Calculated properties

Compound, System, Method, Remark, Solute segregation energy to the lowest-energy site from a substitutional site in bulk Cu (negative if bound) [eV]
Ni at the fcc Cu Σ19(331)[1-10] symmetric tilt grain boundary, 1.11 nm² per solute atom, PBEsol, the same calculation in r2SCAN missed its lab check, -0.04